HSE06 on r2SCAN geometries run on underdense amorphous InGaZnO4 of density 5.53 g/cm³, O atom (bonded to 1 Ga and 2 Zn; to 1 Ga and 3 Zn without the defect; 3.32 Å from the defect) at interstitial H (charge +1; as a hydroxyl; nearest metals In at 2.5 Å, Zn at 2.6 Å, In at 2.6 Å, Zn at 2.7 Å and Ga at 2.9 Å) (remark: such values missed their lab check; a learned potential made the glass; includes a lasting rearrangement of the glass) finished: ¹⁷O quadrupole coupling constant (C_Q) = 4.48 MHz
r2SCAN on r2SCAN+rVV10 geometries run on a-SiO2 (4.1 OH/nm²), C atom (in a molecule with no bond to the surface; bonded to H, 2 C and Ru; one of 5 alike) of intact adsorbed RuCpEt(CO)2, surface coverage 0.69 nm⁻² (remark: one small patch, and a learned potential made the glass; the surface is metastable, as it has a lower form) finished: ground-state Bader charge of C = -0.09 e, Bader charge on C in the core-hole state, including the charge of the hole = -1.23 e, extra electrons in the adsorbate's Bader volumes with the core hole relative to the ground state (overestimate of charge transfer) = 0.05, initial-state ΔBE(C 1s) range across like atoms (max − min) = 0.22 eV
r2SCAN with HSE06 band edges run on hexagonal MoSi2, B_Si defect (remark: this method missed its lab check) finished: maximum stable charge state = 0.00 e, lowest stable charge state = -1 e
r2SCAN with HSE06 band edges + a polaron self-interaction correction run on β-SiC, Fe_i defect (remark: a lower state may be missing; less sure for a partly filled d or f shell; a charge may not be stable) finished: (+/2+) CTL above the VBM = 1.41 eV, (+/2+) CTL below the CBM = 0.82 eV, (0/+) CTL above the VBM = 1.45 eV, (0/+) CTL below the CBM = 0.78 eV
HSE06-D3//r2SCAN+rVV10 run on SiMe3(NHSiMe3) adsorbed on bare monoclinic HfO2(-111), 0.76 intact molecules per nm² (remark: not checked against measurements; at best metastable, as a reacted form is lower in r2SCAN+rVV10) finished: binding energy to the surface (negative if bound) = -1.71 eV
ωB97M-V//ωB97X-D3(BJ) run on the gas-phase dissociation C2Cl4 → CCl2CCl + Cl, parent molecule: tetrachloroethylene (remark: not checked against measurements) finished: bond strength (BDE, 0 K) = 3.86 eV
r2SCAN+rVV10 on rev-vdW-DF2 geometries run on pristine α-Al2O3(0001), ordered monolayer of the thiol C11H24OS (R-SH → RS* + H*, R = 11-hydroxyundecyl, H* on a surface anion) (remark: not checked against measurements; a small difference, which magnifies errors) finished: differential reaction energy per molecule from 2.56 to 3.41 molecules/nm² (negative = favorable) = -2.5 eV, differential reaction energy per molecule from 3.41 to 5.11 molecules/nm² (negative = favorable) = -2.3 eV
transition-state theory on optB88-vdW//r2SCAN+rVV10 (no better than guessing on published processes) run on pristine W(110) against hydroxylated m-ZrO2(-111) carrying 4.5 μ-OH per nm², initial uptake of tetrakis(dimethylamido)hafnium after the inhibitor 3-hexyne (100 Pa; a layer with a one-molecule gap in each cell wherever it stays), p_precursor = 10 Pa (remark: r2SCAN+rVV10 missed its lab check on sticking probabilities; first steps on ideal surfaces, not a film's selectivity; this approach missed its lab check on selectivity; uptake on W(110) is rough; uptake on ZrO2 is rough) finished: log10 of the uptake selectivity for W(110) over ZrO2 (ratio of rates) at 150 °C = -7.8, log10 of the uptake selectivity for W(110) over ZrO2 (ratio of rates) at 250 °C = -8.4, log10 of the uptake selectivity for W(110) over ZrO2 (ratio of rates) at 350 °C = -8.7
transition-state theory on HSE06-D3(BJ)//r2SCAN+rVV10 run on Si0.5Ge0.5(100) 2×1 with a single H bonded to each dimer atom, etch step (*Ge)(*Si)SiF2 + HF(g) + H2O(g) → (*Si)SiF3 + *GeH + H2O(g) (HF breaking the Si-Ge back bond, with H2O as the proton's relay; once the site has reacted with 1 HF), Si centre initially coordinated by F at 1.60 and 1.60 Å, Si at 2.35 Å and Ge at 2.38 Å, 1.22 nm² supercell (remark: r2SCAN+rVV10 missed its lab check on barriers; a lower path may exist; one random arrangement of the alloy) finished: log10 of the first-order rate constant in s⁻¹ for reaction of the adsorbed reactant at 25 °C = -9.1, log10 of the first-order rate constant in s⁻¹ for reaction of the adsorbed reactant at 250 °C = -0.5, log10 of the first-order rate constant in s⁻¹ for reaction of the adsorbed reactant at 600 °C = 4.0
r2SCAN+rVV10 run on a-SiOCN containing 11 at.% H (Si40O40N18C10H14 cell), one H2 molecule (remark: not checked against measurements; the glass is a bond-switching model) finished: median over 5 cells of the minimum solution energy (relative to the free gas, negative if bound) = -0.14 eV, median of the minimum-energy-site solution energies of 5 cells (ZPVE included, free gas as reference, negative means bound) = -0.08 eV
transition-state theory on optB88-vdW//r2SCAN+rVV10 run on a-Ta2O5 (4.7 OH/nm²), MoCl5 adsorbed on a full inhibitor layer of ethanol (bound by EtOH + OH* → C2H5O* + H2O; 4.7 per nm²), less one molecule per cell,, lateral cell area 1.27 nm², under 10 Pa of gas (remark: not checked against measurements; it binds more strongly between the inhibitors; one patch of a glass that a learned potential made; rates may be too high at low temperature; the slab has a lower form; with estimated vibrations) finished: log10 of the fractional coverage of physisorbed or chemisorbed intact molecules in equilibrium with the gas at 400 °C, not counting reactions = -4.9
PBEsol ΔSCF on r2SCAN geometries run on anatase TiO2 [I4_1/amd], V_O–Al_Ti complex, charge +1, atom: Al with 5 O at 1.77 to 1.86 Å, part of the defect (remark: such values missed their lab check, which had only other elements; HSE06 may give another structure) finished: Al 2p core-level shift with respect to Al_Ti in the -1 charge state = 0.07 eV
HSE06 on r2SCAN+rVV10 geometries run on monoclinic (P21/c) HfO2 with Ta on 12.5% of the cation sites and compensating vacancies on 3.12% of the cation sites, stress-free, one quasi-random Hf27Ta4O64 cell (remark: not checked against measurements) finished: energy relative to the polar o-phase (Pca2_1) = -75.5 meV per formula unit
optB88-vdW//rev-vdW-DF2 run on surface reaction BF_ads + H_ads → HF_ads + B_ads on Rh(211) (remark: the same calculation in rev-vdW-DF2 missed its lab check) finished: E_a relative to separately adsorbed reactants = 1.93 eV
RPBE on PBEsol geometries run on Mo [Im-3m], substitutional Ag on the Mo site at the 1/2⟨111⟩ edge dislocation, b = 1/2⟨111⟩, ξ ∥ ⟨112⟩, (110) glide plane, defect repeated periodically every 7.7 Å along the line (remark: the same calculation in r2SCAN missed its lab check in other metals) finished: segregation energy to the dislocation, sign chosen so that positive means attraction = 1.01 eV
PBE0-D3(BJ)/SMD//B3LYP-D4 run on Si–O scission by HF(aq) in Si(OH)3-OPO(OH)2 (PSG cluster model), extra explicit waters: 3, etchant: 1 M, mechanism: associative (remark: this method missed its lab check) finished: G(reactant complex) − G(separated reactants) at 25 °C = -19.2 kJ mol⁻¹, free energy of TS1 (Si–F formation with H transfer) relative to the isolated reactants at 25 °C = 21.8 kJ mol⁻¹, free energy ΔG of the reaction intermediate referenced to infinitely separated reactants (adduct, 25 °C) = -20.7 kJ mol⁻¹, G_rel(TS2) at 25 °C (Si–O bond rupture, isolated reactants = 0) = -6.5 kJ mol⁻¹, relative free energy of the product complex (PC) at 25 °C, with the sum of the isolated reactants set to zero = -34.0 kJ mol⁻¹
r2SCAN+rVV10 run on free-standing (111) slab of polar orthorhombic (Pca21) Hf0.5Zr0.5O2 with 5 cation layers, P along c, Hf and Zr ordered on alternate planes, Cl substituted for 1 O per 45 Å² on each face, 2 Cl per O removed (remark: not checked against measurements; it may have no barrier to the lower form; only metastable) finished: mean bond length of oxygen with 4 cation neighbours on the negatively polarised face = 2.16 Å, mean QTAIM charge of O coordinated by 4 cations at the negative-polarization surface = -1.33 e
r2SCAN run on WSi2 [I4/mmm], migration of the Li interstitial (remark: not checked against measurements; may not be converged with the cell's size) finished: formation energy of the highest transition state for Li migration, referenced to bulk Li = 5.92 eV
r2SCAN+rVV10 run on otherwise hydrogen-covered silicon (001)-(2×1) surface with SB steps in the rebonded configuration, reaction GeCl2(g) → GeCl2* (addition to dangling bonds; the Ge atom bridges the two sites) at the two atoms of the upper terrace's last dimer (bare Si and bare Si), surface cell area 4.73 nm² finished: TS bond distance Ge-Si, shorter of the two bonds formed in the reaction = 2.51 Å, TS bond distance Ge-Si, longer of the two bonds formed in the reaction = 3.22 Å, lower bound on ν‡ (imaginary mode, absolute value) = 55 cm^-1
PBEsol ΔSCF on HSE06 geometries run on bilayer of a-HfO2 on top of a-SiO2, O atom (bonded to 1 Si at 1.64 Å and 2 Hf at 2.15 to 2.28 Å; 2.3 Å from the defect's centre; 1.2 Å into the amorphous HfO2 from the interface) at an O vacancy (charge +1; spin moment 1 μB; 2.7 Å into the amorphous HfO2 from the interface) in a stack (remark: atoms' shifts narrowly missed their lab check; one small model of the interface; the mean of any spin-split line; includes a wider rearrangement of the stack) finished: E_B − ⟨E_B⟩ for O 1s (average taken inside the amorphous HfO2 without the defect) = 1.51 eV
RPBE at r2SCAN's lattice run on wurtzite GaN, H_i–V_N complex, charge +2, C3v symmetry, local vibrational mode: the highest of 2, 2-fold degenerate (remark: the H fills the vacancy; may lie within the host's longitudinal optical band) finished: ω_harm (72-site cell, 1 k-point) = 772 cm^-1
PBE0-D3(BJ)//ωB97X-D3(BJ) run on the gas-phase dissociative ionization e⁻ + B(CF3)Cl2 → BCl2 + CF3⁺ + 2 e⁻ (remark: not checked against measurements) finished: thermochemical threshold at 0 K = 13.16 eV
r2SCAN+rVV10 run on polar orthorhombic (Pca21) HfO2 with Zr on 75% of the cation sites, stress-free, one quasi-random Zr24Hf8O64 cell, single domain, axis 1 the long one and 3 along the polarization as counted from fluorite (remark: not checked against measurements) finished: e33 piezoelectric coefficient = -1.59 C/m², e31 piezoelectric coefficient = -1.63 C/m², e32 piezoelectric coefficient = -1.77 C/m², e15 piezoelectric coefficient = -0.25 C/m², e24 piezoelectric coefficient = 0.71 C/m²
optB88-vdW//r2SCAN+rVV10 run on clean Ru(0001) surface, reaction HfCp(NMe2)3 → C11H22HfN3* + H* (by C-H scission; HfCp(NMe2)3 = (cyclopentadienyl)tris(dimethylamido)hafnium) at a full inhibitor layer of bis(dimethylamino)dimethylsilane (bound by SiMe2(NMe2)2 → SiC6H17N2* + ½ H2; 1.9 per nm²), 1.57 nm² surface unit cell (remark: not checked against measurements; an unconfirmed saddle; the inhibitors move aside, over an unknown barrier) finished: apparent activation energy relative to the separated reactants = 0.30 eV, activation barrier from the adsorbed state = 1.26 eV, transition-state destabilization by the inhibitor (positive if raised), inhibited minus uninhibited surface at their respective best sites = 2.47 eV